HCOOH* dissociation into HCO* and OH* on Mo(110) with 1.7 preadsorbed C₆H₆ per nm², in-plane cell area 1.75 nm² by harmonic transition-state theory on rev-vdW-DF2 (remark: this method missed its lab check on clean surfaces' barriers; any barrier to entering the layer is left out) => log10 of the reaction probability per collision from the gas (300 °C, if the layer doesn't block it) 0.0
Zr substituting for Rh at the Σ3 (112)[1-10] symmetric tilt grain boundary in CsCl-type RhAl, one solute atom per 0.87 nm² by RPBE (remark: not checked against measurements) => Rice-Wang change in the work of separation per solute atom (negative if embrittling) (solute at its most stable site on either fracture surface) -1.17 eV
a shorted capacitor of polar (Pca21) Hf0.5Zr0.5O2 (001) between Ti-ended TiN(111) electrodes, 8 cation planes thick, ordered alloy, rock-salt TiN strained to fit the film, single domain, polarization counted from cubic fluorite, with Ga in place of all the outermost cations and 1/2 O removed for each outermost cation at its top interface, polarized toward the top interface by LDA on r²SCAN+rVV10 geometries (remark: not checked against measurements; an interface reacted) => out-of-plane electric field in the film (negative if it opposes the polarization) 3.3 MV/cm
3C-silicon carbide in F-43m, #216, Fe substituting for Si (Fe_Si), 3C polytype, charge 0, spin 2, about C3v symmetry, nucleus: C with 4 Si at 1.88 to 1.89 Å, 4.76 Å from the atom with the most spin, mean of 6 alike by DD-PBE0 on HSE06 geometries (remark: may be spin-contaminated) => isotropic ¹³C hyperfine coupling a 2.82 MHz, axial ¹³C hyperfine coupling b (A∥ = a + 2b) 0.56 MHz, net spin on the atom (in its Voronoi cell) 0.016 electrons
α-cristobalite SiO₂(101) with 4.9 single Si-OH groups per nm², reaction O-Sb(OEt)2* + Sb(SiMe3)3 → O-Sb(OEt)(Sb(SiMe3)2)* + SiMe3(OEt) (ligand swap with a co-reactant; following O-H* + Sb(OEt)3 → O-Sb(OEt)2* + EtOH; the grafted Sb is bonded to one O of the surface), A = 1.63 nm² per surface cell by RPBE//r²SCAN+rVV10 (remark: not checked against measurements) => adsorption energy before reaction (negative if bound) 0.67 eV, reaction energy (from the separated reactants to the separated products) -0.38 eV, reaction energy (from the separated reactants to the separated products, at the best site found) -0.70 eV, reaction energy (from the separated reactants to the adsorbed products, before desorption) 1.26 eV
amorphous multicomponent oxide with In, Ga and Zn cations in a mole ratio of 3:2:1, O atom (bonded to 1 In, 1 Ga and 2 Zn; 3.35 Å from the defect) at interstitial H (charge -1; as H on metal; nearest metals Zn at 1.7 Å, In at 2.0 Å, Ga at 3.0 Å, In at 3.3 Å and Zn at 3.4 Å) by LAK on r²SCAN geometries (remark: such values missed their lab check; a learned potential made the glass; usually not the lowest form at this charge; includes a lasting rearrangement of the glass) => quadrupole coupling C_Q of ¹⁷O -1.84 MHz
monoclinic hafnia in P2₁/c, #14, H interstitial adjacent to W substituting for Hf (Hᵢ–W_Hf), Q = +1, S = 1, ~C1 by PBEsol on HSE06 geometries => net spin on all the H atoms 0.02 electrons, net spin on all the Hf atoms 0.09 electrons, net spin on all the O atoms 0.48 electrons, net spin on all the W atoms 1.41 electrons
[Ti(NH₃)(OH)₄(H₂O)](aq), dist. oct., spin mult. 1 by ωB97M-V/SMD//B3LYP-D4 with no outer waters => HOMO energy -10.539 eV, LUMO energy (may be a diffuse state) 0.623 eV, continuum solvation energy -172.5 kJ/mol, dipole moment 13.33 D